CsKS [Pnma, no. 62] by PET-OMat-S+D3(BJ) (machine-learned potential) -> lowest optical-branch frequency at the BZ center (negative for an imaginary mode) 42.95 cm⁻¹
CoCu5 [P4/mmm, no. 123] by MACE-MPA-0 (machine-learned potential) -> lowest optical-branch frequency at the BZ center (negative for an imaginary mode) 84.21 cm⁻¹
Mg2Co3Ga [R-3m] by HSE06 (remark: doubtful) -> lowest optical-branch frequency at the BZ center (negative for an imaginary mode) 99.90 cm⁻¹
C10H8Br2Fe [P21, no. 4], at a pressure of 2 GPa by r2SCAN+D3(BJ) -> lowest optical-branch frequency at the BZ center (negative for an imaginary mode) 41.77 cm⁻¹
Nb3Co2Al3 [P-62m, no. 189] by PET-OMat-S (machine-learned potential) -> lowest optical-branch frequency at the BZ center (negative for an imaginary mode) 118.8 cm⁻¹
Ca3NiN2O [P4/mmm, no. 123] by SevenNet-l3i5 (machine-learned potential) (remark: not the ground state) -> lowest optical-branch frequency at the BZ center (negative for an imaginary mode) 117.3 cm⁻¹
MgZnSe2 [P-6m2, no. 187] by PBEsol+D3(BJ) -> lowest optical-branch frequency at the BZ center (negative for an imaginary mode) -88.96 cm⁻¹
Sn2H7N3O2 [P-1, no. 2] by SevenNet-l3i5+D3(BJ) (machine-learned potential) -> lowest optical-branch frequency at the BZ center (negative for an imaginary mode) 44.69 cm⁻¹
PtCoAl [Pnma, no. 62] by PBEsol -> lowest optical-branch frequency at the BZ center (negative for an imaginary mode) 52.18 cm⁻¹
C24Cl16N2 [P21/c, no. 14] by SevenNet-l3i5+D3(BJ) (machine-learned potential) -> lowest optical-branch frequency at the BZ center (negative for an imaginary mode) 18.38 cm⁻¹
Y2SbO2 [I4/mmm] by SevenNet-l3i5 (machine-learned potential) -> lowest optical-branch frequency at the BZ center (negative for an imaginary mode) 62.86 cm⁻¹
CHP5O3 [Cc, no. 9] by SevenNet-0+D3(BJ) (machine-learned potential) (remark: doubtful: it relaxed to a cell whose proportions differ from the given one's by over 8%) -> lowest optical-branch frequency at the BZ center (negative for an imaginary mode) 63.04 cm⁻¹
Mg2FeH6 (magnesium iron hydride) [Fm-3m, no. 225], sheared by +2.25% between the [110] and [001] axes by MACE-MPA-0 (machine-learned potential) -> lowest optical-branch frequency at the BZ center (negative for an imaginary mode) 179.6 cm⁻¹
C10H6N2O4 [P-1] by r2SCAN+D3(BJ) -> lowest optical-branch frequency at the BZ center (negative for an imaginary mode) 43.24 cm⁻¹
FeAl6Ge2 [P-62m, no. 189] by MACE-MPA-0 (machine-learned potential) -> lowest optical-branch frequency at the BZ center (negative for an imaginary mode) 106.9 cm⁻¹
NbTaGe [I4/mmm, no. 139] by HSE06 -> lowest optical-branch frequency at the BZ center (negative for an imaginary mode) 95.49 cm⁻¹
CrPt4Zn [P4/mmm, no. 123] by HSE06 (remark: not the ground state; doubtful) -> lowest optical-branch frequency at the BZ center (negative for an imaginary mode) 50.88 cm⁻¹
AuBe5-type UNi5, ε_biax = +4.5% in the (111) plane, all other strains zero by r2SCAN -> lowest optical-branch frequency at the BZ center (negative for an imaginary mode) 78.04 cm⁻¹
W5SiN6 [P3m1, no. 156] by PBEsol -> lowest optical-branch frequency at the BZ center (negative for an imaginary mode) 36.12 cm⁻¹
XeF2 (xenon difluoride) [I4/mmm, no. 139], at a pressure of 8 GPa by MACE-MPA-0+D3(BJ) (machine-learned potential) -> lowest optical-branch frequency at the BZ center (negative for an imaginary mode) 203.1 cm⁻¹
TiSi (titanium monosilicide) [Cmmm, no. 65], +1% [001] uniaxial strain by SG4 -> lowest optical-branch frequency at the BZ center (negative for an imaginary mode) 153.3 cm⁻¹
TiFe4Zn [F-43m, no. 216] by PET-OMat-S (machine-learned potential) -> lowest optical-branch frequency at the BZ center (negative for an imaginary mode) 152.9 cm⁻¹
SrCa2Te3 [P-3m1, no. 164] by PBEsol -> lowest optical-branch frequency at the BZ center (negative for an imaginary mode) 68.85 cm⁻¹, lowest photon energy hν with α ≥ 10 μm⁻¹ 2.513 eV, 589 nm reflectivity 27.02 %, refractive index at a wavelength of 589 nm 3.165, k at 589 nm 0.000, refractive index at a wavelength of 193 nm 1.731
CaTeO4 (calcium tellurate) [I41/a, no. 88] by SevenNet-l3i5 (machine-learned potential) -> lowest optical-branch frequency at the BZ center (negative for an imaginary mode) 71.80 cm⁻¹